Calculated properties

Task: estimate the r²SCAN+rVV10 result for a free-standing (001) slab of monoclinic (P21/c) Hf$_{0.5}$Zr$_{0.5}$O$_{2}$ with 3 cation layers (bare, with alternating planes of hafnium and zirconium) (remark: not checked against measurements; it may have no barrier to the lower form; only metastable).
Answer: polar displacement of the cations relative to the anions in the film's middle (in-plane magnitude) 0.035 Å and polar displacement of the cations relative to the anions in the film's middle (out-of-plane magnitude) 0.001 Å

Task: estimate the r²SCAN+rVV10 result for a Pbcn ZrO$_{2}$ (100) slab in vacuum (8 cation layers) (Miller indices referred to a 5.0 × 5.6 × 5.2 Å cell, clean surface) (remark: not checked against measurements; the Pbcn crystal isn't quite a minimum; it may have no barrier to the lower form; only metastable).
Answer: polar displacement of the cations relative to the anions in the film's middle (in-plane magnitude) 0.183 Å and polar displacement of the cations relative to the anions in the film's middle (out-of-plane magnitude) 0.000 Å